First-principles data

Task: estimate the HSE06@PBE result for willemite-II Si3N4 (I-43d) (+3% biaxial strain in the (001) plane).
Answer: calculated E_gap 5.20 eV
Experiment gives unstrained Si3N4 (amorphous) a band gap of 4.8 eV (photoelectron spectroscopy).

Q: What does PBE give for ScInGa2O6 (R3)?
A: The calculated E_gap is 2.91 eV.

Task: estimate the B3LYP result for Sc2Ge2S5 (P-3m1).
Answer: calculated E_gap 2.00 eV

Q: What does r²SCAN+D3(BJ) give for ZnSiN2 (R3m)?
A: The calculated E_gap is 1.08 eV.